Relaxed structures from a DFT study of these cases:
- a Si vacancy with added 2 H near the interface of HfO2 on Si(001)
- a Si vacancy near the interface of HfO2 on Si(001)

They can include metastable forms and reference structures, such as a clean host or a free molecule. Learned potentials proposed many of the starting structures, and made any amorphous part.

A periodic cell (H6Hf39O90Si103, charge -1, net moment 1 μB), relaxed in HSE06:
238
Lattice="10.8885 0 0 0 10.8885 0 -0.3885 -0.5417 31.6355" pbc="T T T"
O 1.338 9.348 0.178
O 1.191 4.133 0.294
Si 7.639 8.384 0.395
Si 0.169 10.477 0.407
Si 5.369 10.712 0.444
Si 2.409 3.067 0.554
Si 5.837 4.967 0.737
Si 10.875 5.181 0.661
Si 2.397 8.22 0.711
Si 7.45 3.177 0.765
Si 1.239 1.309 1.69
Si 9.331 9.476 1.698
Si 6.542 1.331 1.86
Si 9.311 4.025 1.94
Si 3.98 4.099 1.933
Si 6.699 6.793 1.903
Si 3.934 9.502 1.893
Si 1.144 6.74 1.978
Si 8.021 -0.025 3.119
Si 2.555 0.013 3.187
Si 10.732 2.598 3.155
Si 5.287 8.12 3.238
Si 10.629 8.146 3.204
Si 5.22 2.653 3.288
Si 2.593 5.436 3.278
Si 8.055 5.47 3.302
Si 9.359 1.298 4.548
Si 1.2 4.009 4.535
Si 1.159 9.515 4.522
Si 6.672 9.511 4.533
Si 3.88 1.313 4.634
Si 6.63 4.057 4.573
Si 3.917 6.798 4.628
Si 9.387 6.801 4.661
Si 5.295 -0.046 5.921
Si 10.701 -0.046 5.926
Si 8.005 2.683 5.905
Si 10.766 5.393 5.928
Si 2.52 8.159 5.92
Si 7.992 8.164 5.949
Si 2.532 2.689 5.958
Si 5.274 5.407 5.954
Si 1.166 1.322 7.284
Si 6.644 1.325 7.291
Si 3.908 4.047 7.318
Si 9.373 4.045 7.258
Si 1.209 6.765 7.31
Si 6.638 6.789 7.286
Si 3.91 9.493 7.266
Si 9.354 9.498 7.321
Si 2.547 -0.037 8.611
Si 10.714 2.694 8.634
Si 8.022 5.423 8.602
Si 5.256 8.13 8.632
Si 7.992 -0.032 8.678
Si 5.28 2.678 8.663
Si 2.561 5.412 8.691
Si 10.715 8.12 8.664
Si 3.881 1.299 9.994
Si 9.367 1.353 10.006
Si 1.182 4.025 10.027
Si 6.68 4.078 9.963
Si 9.359 6.745 10.023
Si 3.949 6.768 10.032
Si 1.213 9.491 9.993
Si 6.589 9.488 10.014
Si -0.138 -0.011 11.335
Si 7.991 2.708 11.343
Si 7.939 8.086 11.345
Si 5.255 -0.005 11.38
Si 2.57 2.679 11.382
Si 5.296 5.361 11.363
Si 10.727 5.39 11.4
Si 2.575 8.138 11.362
Si 6.393 1.616 12.647
Si 9.301 9.529 12.58
Si 4.099 3.861 12.708
Si 1.274 6.73 12.718
Si 1.202 1.325 12.776
Si 9.355 4.036 12.776
Si 6.617 6.713 12.778
Si 3.895 9.493 12.769
Si 7.86 0.142 13.727
Si 10.676 8.144 13.909
Si 2.744 5.303 14.027
Si 5.221 8.075 14.117
Si 2.513 -0.065 14.18
Si -0.128 2.714 14.158
Si 8.015 5.386 14.184
H 4.829 1.8 14.677
H 5.599 3.624 14.753
Si 6.678 9.604 15.115
Si 9.199 1.301 15.248
Si 9.481 6.777 15.374
Si 1.088 9.395 15.39
Si 1.345 4.084 15.483
Si 3.924 6.688 15.587
Si 3.881 1.181 15.657
Si 6.654 4.134 15.683
Si 8.113 8.349 16.396
Si 10.306 10.599 16.52
Si 1.988 7.598 16.595
Si 7.647 2.268 16.736
Si 0.344 5.855 16.671
Si 5.534 -0.072 16.762
Si 2.94 2.98 16.893
Si 5.171 5.252 17.128
O 9.165 9.492 17.189
O 6.593 1.099 17.291
O 6.996 7.669 17.324
O 4.077 4.026 17.561
H 8.357 2.785 17.933
O 10.594 0.424 17.988
H 2.209 8.031 17.995
O 5.05 9.844 18.016
O -0.037 5.409 18.183
O 2.378 2.375 18.316
O 5.709 5.813 18.578
Hf 5.986 8.004 19.024
Hf 9.227 10.235 19.28
Hf 0.996 1.404 19.43
O 7.724 8.982 19.422
O 1.684 10.313 19.534
O 3.908 7.906 19.598
Hf 3.685 10 19.719
O 10.574 2.843 19.776
O 8.077 0.889 19.889
O 4.327 1.071 19.946
Hf 10.113 4.865 19.933
O 8.579 6.16 19.861
O 5.959 3.027 20.059
Hf 3.927 3.18 20.185
O 10.116 8.765 20.294
O 2.483 4.581 20.488
Hf 6.826 4.978 20.463
O 8.502 3.784 20.629
O 5.486 9.751 20.656
O 10.489 0.391 20.757
Hf 6.24 0.916 20.782
O 6.525 7.147 20.767
O 2.077 1.985 21.053
O 4.812 5.076 21.069
Hf 3.338 6.63 21.14
Hf 8.387 7.866 21.175
Hf 9.212 2.022 21.357
O 0.332 5.282 21.528
Hf 0.849 9.592 21.466
O 1.51 7.657 21.578
O 2.935 10.087 21.636
O 7.625 9.892 21.903
O 7.324 1.945 22.191
O 4.019 2.904 22.231
Hf 1.657 3.818 22.27
O 4.411 7.681 22.342
O 9.133 6.361 22.43
O 6.898 4.941 22.508
O -0.227 2.827 22.551
O 5.242 0.502 22.656
Hf 3.195 0.887 22.731
O 10.177 8.741 22.838
Hf 5.706 9.115 22.753
O 3.026 5.45 22.935
Hf 0.154 6.772 22.991
Hf 5.003 4.542 23.219
O 1.066 -0.242 23.265
O 7.419 7.97 23.265
O 9.23 0.77 23.406
O 2.032 2.266 23.67
Hf 8.619 9.763 23.72
Hf 7.836 6.017 24.026
Hf 0.206 1.489 24.081
Hf 6.775 1.496 24.096
O 0.86 5.056 24.058
O 1.629 7.742 24.346
O 5.942 3.239 24.404
O 6.674 10.366 24.427
O 3.308 -0.239 24.488
O 5.736 5.996 24.522
O 9.935 6.659 24.845
O 4.977 8.595 24.765
Hf 2.609 6.009 24.946
O 3.662 4.264 25.087
O 8.549 4.422 25.229
Hf 1.663 9.596 25.255
O 0.25 2.867 25.541
O 5.139 1.335 25.618
O 8.855 9.615 25.712
O 0.736 0.416 25.79
O 7.983 1.519 25.774
Hf 10.519 4.811 25.771
O 7.658 7.043 25.856
Hf 4.788 10.276 25.895
Hf 5.684 7.259 26.106
Hf 4.396 3.012 26.387
O 1.417 5.671 26.549
O 3.663 6.838 26.489
Hf 9.42 7.777 26.572
O 0.347 8.731 26.723
O 3.058 9.503 26.78
Hf 7.817 3.285 26.87
O 5.956 4.175 26.909
O 6.23 9.192 27.058
Hf 8.025 -0.136 27.321
O 2.53 2.698 27.341
Hf 0.498 1.832 27.356
O 9.796 3.393 27.364
O 9.909 5.998 27.517
O 9.838 0.501 27.863
O 4.516 0.308 27.955
O 7.128 1.695 28.045
Hf 2.353 6.662 28.121
O 6.118 6.727 28.125
O 8.919 8.908 28.216
O 1.449 0.221 28.549
O 7.84 4.324 28.747
O 3.694 5.277 28.678
Hf -0.057 9.728 28.689
O 4.75 2.94 28.778
Hf 3.132 9.93 28.799
Hf 5.867 4.878 28.895
Hf 10.117 4.631 29.027
O 1.651 8.459 28.983
O 0.553 2.979 29.085
O 6.949 -0.455 29.191
Hf 2.527 3.612 29.162
O 1.226 5.361 29.186
O 4.377 8.44 29.247
Hf 6.358 8.476 29.188
Hf 5.654 1.156 29.287
O 7.483 7.366 30.503
O 10.237 10.239 30.523
O 4.453 -0.028 30.661
O 2.775 2.431 30.754
O 5.38 4.844 30.811
H 7.271 2.298 30.919
O 9.794 5.109 30.92
H 2.659 7.005 31.189
O 6.09 9.019 31.595

A periodic cell (H6Hf39O90Si103, charge -2), relaxed in HSE06:
238
Lattice="10.8885 0 0 0 10.8885 0 -0.3885 -0.5417 31.6355" pbc="T T T"
O 6.541 9.606 0.012
O 1.376 9.361 0.169
O 1.207 4.144 0.302
Si 7.666 8.399 0.404
Si 0.191 10.473 0.403
Si 5.456 10.77 0.507
Si 2.414 3.062 0.562
Si 5.863 4.96 0.738
Si -0.003 5.188 0.661
Si 2.438 8.239 0.709
Si 7.486 3.179 0.789
Si 1.25 1.308 1.698
Si 9.366 9.471 1.712
Si 6.609 1.35 1.937
Si 4.003 4.089 1.932
Si 6.718 6.797 1.902
Si 3.975 9.527 1.893
Si 9.337 4.035 1.961
Si 1.174 6.75 1.967
Si 2.577 0.016 3.192
Si 8.073 -0.033 3.159
Si 10.752 2.599 3.171
Si 5.308 8.127 3.241
Si 10.661 8.143 3.213
Si 5.242 2.662 3.314
Si 2.615 5.436 3.273
Si 8.07 5.478 3.312
Si 1.223 4.012 4.543
Si 1.184 9.516 4.53
Si 3.9 1.313 4.647
Si 9.397 1.297 4.579
Si 6.648 4.067 4.589
Si 3.937 6.799 4.63
Si 6.698 9.504 4.55
Si 9.408 6.803 4.669
Si 10.737 -0.051 5.949
Si 5.317 -0.05 5.932
Si 8.016 2.678 5.915
Si 10.779 5.39 5.938
Si 2.539 8.159 5.927
Si 2.553 2.691 5.969
Si 5.289 5.411 5.965
Si 8.014 8.156 5.969
Si 1.2 1.319 7.301
Si 6.661 1.321 7.309
Si 3.925 4.049 7.33
Si 9.378 4.038 7.264
Si 1.221 6.767 7.315
Si 6.654 6.777 7.303
Si 3.93 9.49 7.277
Si 9.374 9.498 7.335
Si 2.584 -0.033 8.636
Si 10.712 2.675 8.626
Si 8.024 5.398 8.625
Si 5.273 8.124 8.638
Si 8.011 -0.038 8.695
Si 5.29 2.676 8.678
Si 2.57 5.412 8.696
Si 10.73 8.118 8.678
Si 3.921 1.297 10.035
Si 9.385 1.347 10.026
Si 1.158 4.025 10
Si 6.696 4.039 10.004
Si 9.362 6.735 10.022
Si 3.953 6.777 10.039
Si 1.237 9.493 10
Si 6.592 9.486 10.02
Si 2.501 2.654 11.347
Si 7.942 8.075 11.336
Si -0.113 -0.022 11.35
Si 5.317 0.004 11.422
Si 7.988 2.647 11.39
Si 5.319 5.382 11.361
Si 10.721 5.38 11.398
Si 2.594 8.158 11.382
Si 3.832 4.08 12.628
Si 9.339 9.478 12.567
Si 1.237 6.764 12.7
Si 1.212 1.312 12.819
Si 6.465 1.542 12.775
Si 9.356 4.018 12.774
Si 6.623 6.724 12.796
Si 3.915 9.525 12.786
H 4.577 3.127 13.48
Si 7.942 0.061 13.707
Si 10.659 8.114 13.904
Si 2.625 5.43 14.084
Si 5.229 8.095 14.128
Si 2.566 -0.034 14.235
Si -0.127 2.718 14.177
Si 8.001 5.36 14.175
H 5.558 3.527 14.883
Si 6.671 9.637 15.126
Si 9.205 1.281 15.24
Si 1.087 9.395 15.336
Si 9.457 6.764 15.361
Si 1.345 4.077 15.516
Si 3.928 6.73 15.616
Si 6.654 4.124 15.691
Si 3.324 0.763 16.338
Si 8.106 8.359 16.391
Si 10.331 10.598 16.506
Si 1.969 7.631 16.596
Si 7.645 2.262 16.72
Si 0.333 5.866 16.664
Si 5.484 -0.038 16.759
Si 2.952 2.984 16.957
Si 5.198 5.269 17.13
O 9.181 9.488 17.178
O 6.548 1.139 17.266
O 7.03 7.635 17.333
O 4.125 4.047 17.571
H 8.388 2.744 17.912
O 10.583 0.431 17.978
H 2.15 8.072 17.999
O 5.195 9.804 18.037
O -0.057 5.443 18.181
O 2.358 2.688 18.491
O 5.723 5.832 18.585
Hf 5.997 8.026 19.009
Hf 9.231 10.242 19.265
Hf 1.019 1.414 19.362
O 7.739 8.977 19.422
O 3.895 7.931 19.578
Hf 3.668 10.04 19.607
O 1.641 10.313 19.552
O 10.562 2.834 19.749
O 8.052 0.884 19.86
O 4.282 1.11 19.905
Hf 10.095 4.864 19.912
O 8.566 6.171 19.866
O 5.922 3.053 20.041
Hf 3.871 3.233 20.126
O 10.118 8.77 20.286
Hf 6.805 5.003 20.442
O 2.455 4.649 20.513
O 8.475 3.785 20.578
O 5.453 9.799 20.629
O 10.478 0.405 20.735
Hf 6.203 0.97 20.73
O 6.512 7.186 20.787
O 2.039 2 21.044
O 4.792 5.109 21.049
Hf 3.316 6.658 21.113
Hf 8.384 7.878 21.17
Hf 9.205 2.028 21.305
Hf 0.849 9.605 21.432
O 0.288 5.279 21.525
O 1.487 7.661 21.576
O 2.931 10.119 21.585
O 7.609 9.879 21.896
O 7.32 1.96 22.146
O 3.971 2.938 22.201
Hf 1.637 3.825 22.26
O 4.382 7.702 22.331
O 9.103 6.362 22.435
O -0.256 2.827 22.536
O 6.873 4.96 22.488
O 5.233 0.553 22.622
Hf 3.186 0.915 22.672
Hf 5.683 9.126 22.694
O 10.135 8.736 22.832
O 3.011 5.467 22.936
Hf 0.125 6.775 22.977
Hf 4.98 4.546 23.188
O 1.031 -0.263 23.259
O 7.386 7.977 23.283
O 9.188 0.773 23.412
O 2.006 2.259 23.654
Hf 8.588 9.758 23.708
Hf 6.767 1.512 24.042
O 0.833 5.054 24.047
Hf 7.794 6.026 24.012
Hf 0.18 1.486 24.053
O 1.601 7.731 24.341
O 3.291 -0.236 24.444
O 5.959 3.255 24.352
O 6.617 10.383 24.412
O 5.691 5.997 24.513
O 4.95 8.587 24.744
O 9.903 6.658 24.841
Hf 2.587 5.995 24.926
O 3.633 4.243 25.083
O 8.514 4.423 25.209
Hf 1.637 9.605 25.191
O 0.205 2.859 25.52
O 5.104 1.365 25.588
Hf 10.477 4.804 25.749
O 8.801 9.607 25.705
O 0.714 0.417 25.773
O 7.943 1.516 25.764
Hf 4.792 10.29 25.826
O 7.616 7.022 25.871
Hf 5.639 7.264 26.092
Hf 4.338 2.998 26.402
O 1.379 5.633 26.528
O 3.622 6.819 26.494
Hf 9.384 7.774 26.554
O 0.307 8.741 26.695
O 3.049 9.482 26.715
Hf 7.765 3.289 26.838
O 5.904 4.177 26.895
O 6.195 9.203 27.041
Hf 7.984 -0.119 27.298
Hf 0.451 1.827 27.332
O 2.47 2.69 27.342
O 9.746 3.384 27.345
O 9.884 5.994 27.509
O 4.475 0.326 27.93
O 9.806 0.487 27.852
O 7.108 1.718 28.04
Hf 2.271 6.613 28.091
O 6.041 6.747 28.137
O 8.883 8.895 28.212
O 1.415 0.206 28.525
O 7.799 4.346 28.725
O 3.632 5.272 28.701
Hf -0.097 9.715 28.665
Hf 3.085 9.903 28.674
O 4.698 2.947 28.76
Hf 5.815 4.884 28.878
O 1.628 8.425 28.931
Hf 10.047 4.613 29.013
O 0.492 2.957 29.08
O 6.937 -0.435 29.16
Hf 2.465 3.594 29.167
O 1.163 5.332 29.183
Hf 6.366 8.499 29.181
Hf 5.616 1.162 29.271
O 4.406 8.576 29.338
O 7.485 7.387 30.507
O 10.238 10.214 30.519
O 2.744 2.412 30.747
O 4.6 0.13 30.781
O 5.392 4.82 30.808
O 9.777 5.084 30.923
H 7.312 2.278 30.955
H 2.694 7.018 31.187

A periodic cell (H6Hf39O90Si103), relaxed in HSE06:
238
Lattice="10.8885 0 0 0 10.8885 0 -0.3885 -0.5417 31.6355" pbc="T T T"
O 1.335 9.349 0.182
O 1.19 4.133 0.302
Si 7.639 8.388 0.395
Si 0.167 10.478 0.406
Si 5.369 10.715 0.443
Si 2.409 3.067 0.551
Si 5.837 4.968 0.735
Si 10.874 5.182 0.66
Si 2.396 8.221 0.706
Si 7.451 3.18 0.762
Si 1.238 1.31 1.686
Si 9.33 9.479 1.698
Si 6.538 1.337 1.858
Si 9.309 4.028 1.938
Si 3.982 4.098 1.93
Si 6.698 6.795 1.9
Si 3.932 9.504 1.889
Si 1.144 6.742 1.975
Si 8.017 -0.019 3.111
Si 10.73 2.599 3.147
Si 2.552 0.014 3.182
Si 5.284 8.122 3.23
Si 10.628 8.148 3.199
Si 5.219 2.655 3.29
Si 2.594 5.435 3.268
Si 8.053 5.473 3.298
Si 9.353 1.302 4.537
Si 1.2 4.01 4.523
Si 1.156 9.517 4.516
Si 6.668 9.517 4.521
Si 3.874 1.313 4.631
Si 6.631 4.063 4.572
Si 3.915 6.797 4.617
Si 9.386 6.804 4.655
Si 5.29 -0.048 5.914
Si 10.691 -0.044 5.912
Si 8.009 2.688 5.901
Si 5.272 5.415 5.948
Si 10.77 5.396 5.913
Si 2.517 8.155 5.906
Si 7.989 8.175 5.935
Si 2.522 2.69 5.952
Si 9.385 4.052 7.25
Si 1.146 1.322 7.274
Si 6.641 1.327 7.275
Si 3.903 4.05 7.302
Si 1.205 6.767 7.3
Si 6.637 6.806 7.273
Si 3.904 9.483 7.254
Si 9.35 9.502 7.312
Si 2.518 -0.058 8.58
Si 5.276 2.681 8.64
Si 10.71 2.696 8.644
Si 8.042 5.451 8.572
Si 5.253 8.134 8.634
Si 7.985 -0.026 8.666
Si 2.559 5.411 8.677
Si 10.71 8.122 8.653
Si 3.854 1.282 9.933
Si 6.693 4.104 9.902
Si 9.348 1.352 10.009
Si 1.19 4.033 10.028
Si 3.936 6.767 10.024
Si 9.363 6.76 10.023
Si 1.195 9.487 9.993
Si 6.592 9.499 10.01
Si 5.194 -0.014 11.346
Si 10.734 -0.006 11.338
Si 7.983 2.765 11.318
Si 5.341 5.377 11.326
Si 7.937 8.102 11.349
Si 2.57 2.633 11.357
Si 10.727 5.391 11.397
Si 2.565 8.132 11.358
Si 6.294 1.693 12.536
Si 4.219 3.76 12.602
Si 9.261 9.571 12.593
Si 1.306 6.69 12.712
Si 1.195 1.315 12.78
Si 9.354 4.05 12.781
Si 6.626 6.723 12.78
Si 3.874 9.486 12.771
Si 7.77 0.227 13.768
Si 10.678 8.143 13.914
Si 2.834 5.208 14.041
Si 5.217 8.077 14.106
Si 2.502 -0.073 14.187
Si -0.133 2.714 14.153
Si 8.02 5.399 14.191
H 4.806 1.801 14.687
H 5.644 3.596 14.781
Si 6.654 9.612 15.124
Si 9.189 1.324 15.265
Si 9.48 6.786 15.382
Si 1.083 9.39 15.399
Si 1.349 4.066 15.478
Si 3.942 6.675 15.574
Si 3.868 1.171 15.664
Si 6.676 4.153 15.705
Si 8.104 8.358 16.402
Si 10.297 10.598 16.525
Si 1.996 7.582 16.578
Si 0.346 5.848 16.665
Si 5.525 -0.068 16.779
Si 7.651 2.282 16.773
Si 2.933 2.975 16.901
Si 5.171 5.26 17.133
O 9.155 9.497 17.183
O 6.585 1.11 17.282
O 6.97 7.685 17.307
O 4.073 4.032 17.523
O 10.591 0.425 17.983
H 8.348 2.79 17.977
H 2.262 7.988 17.976
O 5.039 9.85 18.018
O -0.027 5.386 18.168
O 2.382 2.363 18.313
O 5.704 5.816 18.577
Hf 5.983 8.002 19.043
Hf 9.231 10.234 19.291
Hf 1.003 1.401 19.446
O 7.731 8.974 19.414
O 1.683 10.307 19.531
O 3.907 7.901 19.597
Hf 3.682 9.996 19.735
O 10.575 2.836 19.772
O 8.081 0.888 19.887
Hf 10.118 4.858 19.937
O 8.586 6.151 19.853
O 4.339 1.062 19.954
O 5.971 3.025 20.057
Hf 3.943 3.171 20.226
O 10.121 8.759 20.293
O 2.492 4.571 20.495
Hf 6.837 4.966 20.482
O 8.515 3.78 20.646
O 5.493 9.732 20.652
O 10.493 0.386 20.759
Hf 6.249 0.894 20.794
O 6.533 7.136 20.769
O 2.085 1.979 21.06
O 4.82 5.066 21.081
Hf 3.34 6.621 21.149
Hf 8.395 7.862 21.18
Hf 9.214 2.013 21.372
O 0.337 5.278 21.527
Hf 0.85 9.584 21.474
O 1.515 7.651 21.58
O 2.936 10.079 21.642
O 7.631 9.892 21.896
O 7.322 1.936 22.197
O 4.034 2.889 22.252
Hf 1.656 3.816 22.282
O 4.418 7.675 22.343
O 9.137 6.356 22.426
O 6.906 4.931 22.519
O -0.222 2.824 22.554
O 5.242 0.48 22.66
Hf 3.194 0.873 22.75
O 10.18 8.737 22.834
Hf 5.71 9.107 22.764
O 3.03 5.446 22.939
Hf 0.157 6.768 22.995
Hf 5.009 4.541 23.237
O 1.071 -0.243 23.267
O 7.428 7.97 23.262
O 9.239 0.767 23.399
O 2.034 2.264 23.675
Hf 8.624 9.763 23.724
Hf 7.844 6.015 24.032
Hf 0.21 1.486 24.09
Hf 6.775 1.492 24.107
O 0.862 5.052 24.059
O 1.628 7.739 24.348
O 5.949 3.24 24.421
O 6.687 10.361 24.428
O 3.307 -0.246 24.499
O 5.744 5.998 24.524
O 9.936 6.657 24.844
O 4.983 8.595 24.767
Hf 2.611 6.008 24.952
O 3.668 4.265 25.09
O 8.553 4.421 25.231
Hf 1.663 9.589 25.267
O 0.254 2.864 25.545
O 5.138 1.329 25.616
O 8.869 9.615 25.712
O 0.737 0.411 25.794
O 7.991 1.518 25.773
Hf 10.522 4.808 25.774
O 7.662 7.045 25.857
Hf 4.787 10.272 25.905
Hf 5.687 7.257 26.11
Hf 4.401 3.01 26.391
O 3.665 6.839 26.49
O 1.418 5.669 26.551
Hf 9.423 7.775 26.576
O 0.354 8.724 26.733
O 3.06 9.498 26.789
Hf 7.819 3.286 26.872
O 5.958 4.178 26.912
O 6.234 9.191 27.059
Hf 8.03 -0.135 27.322
O 2.533 2.698 27.343
Hf 0.502 1.83 27.362
O 9.798 3.392 27.367
O 9.911 5.995 27.518
O 9.84 0.5 27.867
O 4.516 0.308 27.956
O 7.126 1.695 28.04
Hf 2.353 6.664 28.124
O 6.123 6.728 28.126
O 8.92 8.907 28.218
O 1.45 0.221 28.554
O 3.695 5.28 28.679
Hf -0.054 9.727 28.693
O 4.752 2.942 28.779
O 7.841 4.323 28.75
Hf 3.134 9.93 28.808
Hf 5.869 4.88 28.895
Hf 10.118 4.63 29.028
O 1.655 8.46 28.994
O 0.556 2.98 29.088
O 6.952 -0.452 29.192
Hf 2.53 3.614 29.16
O 1.227 5.363 29.188
Hf 6.364 8.478 29.185
Hf 5.656 1.157 29.285
O 4.385 8.445 29.255
O 7.485 7.368 30.506
O 10.232 10.24 30.525
O 4.452 -0.025 30.664
O 2.777 2.433 30.755
O 5.376 4.846 30.812
H 7.279 2.298 30.921
O 9.793 5.11 30.922
H 2.662 7.005 31.187
O 6.093 9.024 31.606

A periodic cell (H6Hf39O90Si103, charge -2), relaxed in HSE06:
238
Lattice="10.8885 0 0 0 10.8885 0 -0.3885 -0.5417 31.6355" pbc="T T T"
O 1.337 9.346 0.176
O 1.189 4.133 0.289
Si 7.636 8.382 0.396
Si 0.169 10.476 0.409
Si 5.367 10.71 0.446
Si 2.407 3.067 0.558
Si 5.835 4.966 0.74
Si 10.874 5.18 0.664
Si 2.394 8.22 0.718
Si 7.446 3.174 0.769
Si 1.238 1.308 1.695
Si 9.329 9.475 1.701
Si 6.54 1.327 1.866
Si 9.31 4.024 1.943
Si 3.976 4.101 1.938
Si 6.696 6.792 1.908
Si 3.933 9.502 1.9
Si 1.14 6.739 1.985
Si 8.021 -0.028 3.129
Si 2.553 0.013 3.195
Si 10.73 2.597 3.163
Si 5.285 8.12 3.247
Si 10.626 8.146 3.213
Si 5.217 2.652 3.292
Si 2.59 5.436 3.289
Si 8.052 5.468 3.308
Si 1.197 4.008 4.549
Si 1.157 9.515 4.532
Si 6.672 9.507 4.546
Si 3.88 1.312 4.642
Si 9.359 1.296 4.559
Si 6.626 4.056 4.579
Si 3.914 6.798 4.641
Si 9.384 6.799 4.67
Si 5.295 -0.047 5.934
Si 10.705 -0.045 5.941
Si 7.998 2.68 5.913
Si 10.759 5.391 5.943
Si 2.519 8.163 5.936
Si 2.535 2.69 5.969
Si 5.272 5.405 5.967
Si 7.99 8.157 5.966
Si 1.174 1.325 7.3
Si 6.641 1.324 7.308
Si 3.909 4.045 7.336
Si 9.358 4.04 7.27
Si 1.208 6.763 7.323
Si 6.633 6.783 7.308
Si 3.913 9.497 7.287
Si 9.353 9.497 7.333
Si 2.567 -0.019 8.64
Si 10.71 2.695 8.637
Si 8.002 5.402 8.632
Si 7.993 -0.035 8.694
Si 5.281 2.676 8.688
Si 2.56 5.412 8.707
Si 5.253 8.127 8.654
Si 10.715 8.119 8.677
Si 3.892 1.318 10.048
Si 9.373 1.355 10.014
Si 1.176 4.02 10.033
Si 6.666 4.059 10.018
Si 9.351 6.736 10.027
Si 1.227 9.493 9.995
Si 6.581 9.496 10.035
Si 3.96 6.752 10.058
Si -0.126 -0.014 11.334
Si 7.931 8.071 11.346
Si 5.299 0.029 11.432
Si 2.577 2.729 11.415
Si 7.985 2.664 11.378
Si 5.243 5.314 11.422
Si 10.726 5.394 11.406
Si 2.582 8.143 11.367
Si 9.326 9.497 12.565
Si 1.251 6.765 12.724
Si 1.212 1.333 12.769
Si 6.436 1.61 12.775
Si 4.058 3.85 12.846
Si 9.358 4.025 12.773
Si 6.604 6.694 12.778
Si 3.912 9.498 12.77
Si 7.917 0.091 13.687
Si 10.673 8.149 13.911
Si 2.689 5.356 13.997
Si 5.225 8.068 14.124
Si 2.528 -0.054 14.175
Si -0.119 2.711 14.162
Si 8.008 5.368 14.181
H 4.934 1.742 14.659
H 5.519 3.669 14.714
Si 6.701 9.596 15.101
Si 9.208 1.279 15.227
Si 9.485 6.763 15.365
Si 1.1 9.399 15.384
Si 1.355 4.095 15.478
Si 3.915 1.194 15.633
Si 6.63 4.096 15.649
Si 3.914 6.682 15.587
Si 8.127 8.341 16.385
Si 10.317 10.598 16.509
Si 1.99 7.602 16.6
Si 5.543 -0.081 16.747
Si 7.644 2.248 16.704
Si 0.35 5.854 16.667
Si 2.962 2.981 16.875
Si 5.184 5.238 17.116
O 9.177 9.488 17.191
O 6.606 1.079 17.299
O 7.021 7.66 17.331
O 4.089 4.017 17.599
H 8.365 2.77 17.897
O 10.598 0.424 17.987
H 2.182 8.049 18.002
O 5.064 9.832 18.016
O -0.037 5.425 18.189
O 2.385 2.379 18.308
O 5.726 5.806 18.574
Hf 5.992 8.001 19.001
Hf 9.227 10.236 19.265
Hf 0.996 1.405 19.406
O 7.722 8.987 19.425
O 1.689 10.318 19.531
O 3.913 7.907 19.597
Hf 3.692 10 19.701
O 10.579 2.848 19.774
O 8.078 0.889 19.888
O 4.32 1.076 19.938
Hf 10.115 4.871 19.923
O 8.58 6.168 19.864
O 5.953 3.028 20.057
Hf 3.916 3.187 20.137
O 10.116 8.77 20.29
Hf 6.822 4.987 20.442
O 2.48 4.589 20.475
O 8.496 3.785 20.607
O 5.482 9.767 20.662
O 10.492 0.395 20.75
Hf 6.237 0.936 20.769
O 6.522 7.156 20.763
O 2.073 1.99 21.04
O 4.81 5.085 21.055
Hf 3.34 6.636 21.128
Hf 8.385 7.868 21.167
Hf 9.215 2.029 21.337
O 0.333 5.283 21.525
Hf 0.85 9.599 21.454
O 1.509 7.661 21.573
O 2.936 10.094 21.628
O 7.625 9.89 21.907
O 7.331 1.953 22.183
O 4.007 2.917 22.207
Hf 1.663 3.816 22.253
O 4.409 7.684 22.339
O 9.134 6.362 22.43
O -0.227 2.827 22.546
O 6.895 4.947 22.496
O 5.247 0.523 22.651
Hf 3.202 0.9 22.708
Hf 5.705 9.119 22.74
O 10.175 8.741 22.836
O 3.026 5.452 22.927
Hf 0.155 6.773 22.984
Hf 5 4.541 23.198
O 1.06 -0.246 23.263
O 7.414 7.968 23.265
O 9.226 0.77 23.413
O 2.034 2.265 23.66
Hf 8.619 9.761 23.714
Hf 7.831 6.016 24.017
Hf 0.207 1.49 24.071
Hf 6.78 1.497 24.084
O 0.861 5.059 24.056
O 1.632 7.742 24.342
O 5.936 3.236 24.385
O 6.666 10.369 24.422
O 3.313 -0.235 24.475
O 5.732 5.992 24.518
O 9.936 6.66 24.843
O 4.976 8.592 24.762
Hf 2.61 6.007 24.937
O 3.659 4.261 25.081
O 8.548 4.421 25.226
Hf 1.667 9.601 25.239
O 0.249 2.867 25.534
O 5.143 1.338 25.62
O 8.845 9.613 25.71
O 0.741 0.42 25.784
O 7.979 1.518 25.775
Hf 10.52 4.813 25.765
O 7.658 7.038 25.854
Hf 4.791 10.277 25.884
Hf 5.683 7.257 26.099
Hf 4.395 3.012 26.38
O 1.418 5.67 26.545
O 3.664 6.835 26.486
Hf 9.421 7.778 26.565
O 0.344 8.738 26.71
O 3.059 9.507 26.77
Hf 7.819 3.283 26.868
O 5.957 4.169 26.905
O 6.228 9.191 27.056
Hf 8.022 -0.138 27.32
Hf 0.498 1.832 27.348
O 2.53 2.696 27.339
O 9.798 3.393 27.361
O 9.911 6 27.515
O 9.838 0.501 27.857
O 4.518 0.306 27.953
O 7.133 1.694 28.051
Hf 2.356 6.659 28.116
O 6.116 6.724 28.123
O 8.922 8.907 28.214
O 1.45 0.221 28.543
O 7.841 4.324 28.744
O 3.695 5.273 28.675
Hf -0.057 9.728 28.685
O 4.751 2.937 28.78
Hf 3.131 9.929 28.788
Hf 5.867 4.875 28.895
Hf 10.119 4.631 29.025
O 1.649 8.457 28.971
O 0.554 2.977 29.08
O 6.948 -0.46 29.188
Hf 2.527 3.608 29.162
O 1.228 5.359 29.182
O 4.37 8.434 29.239
Hf 6.351 8.472 29.189
Hf 5.655 1.153 29.289
O 7.479 7.364 30.501
O 10.242 10.236 30.519
O 4.454 -0.032 30.658
O 2.773 2.43 30.755
O 5.384 4.841 30.81
H 7.261 2.295 30.921
O 9.798 5.107 30.916
H 2.655 7.004 31.195
O 6.085 9.015 31.589
